amorphous In-Ga oxide (In:Ga = 1:2), Ga atom (with a share of the trapped electrons; neighbours O at 1.84 and 2.07 Å; nearest metal In at 2.75 Å; 0.8 Å from the defect) at an O vacancy with one H 2.7 Å away (charge -1; as H on metal; the missing O was bonded to 1 In and 2 Ga; the metals nearest to the vacant site are Ga at 0.8 Å, In at 2.3 Å, Ga at 2.8 Å, Ga at 3.2 Å and Ga at 3.5 Å) / r2SCAN ΔSCF (remark: not checked against measurements; a learned potential made the glass; metals trap two of the electrons, and in HSE06 such forms are almost never as stable as charge +1; without the cell's charged background, about 0.2 eV higher per unit of positive charge) / XPS chemical shift ΔE_b of the Ga 2p level relative to its mean in the defect-free film: -0.25 eV
am-Ga2O3, Ga atom (neighbours O at 1.82, 1.85, 1.88 and 1.97 Å; nearest metal Ga at 2.82 Å; 2.32 Å from the defect) at an O vacancy (charge +2; the missing O was bonded to 4 Ga; nearest metals Ga at 2.1 Å, Ga at 2.1 Å, Ga at 2.3 Å, Ga at 2.4 Å and Ga at 3.1 Å) / r2SCAN ΔSCF (remark: not checked against measurements; a learned potential made the glass; without the cell's charged background, about 0.2 eV higher per unit of positive charge) / XPS chemical shift ΔE_b of the Ga 2p level relative to its mean in the defect-free film: 0.75 eV